Calculated properties

Within SevenNet-0 (machine-learned potential), Sc2AuAg3 in #99 is found to have a volume of 19.0 Å³/atom.